{"formula": "ordered SrIn1.5Ga2.5", "sg": "P-4m2", "xc": "r²SCAN", "avg. Bader vol. (Sr) [Å3]": 20.8, "avg. Bader vol. (In) [Å3]": 28.3, "avg. Bader vol. (Ga) [Å3]": 23.0}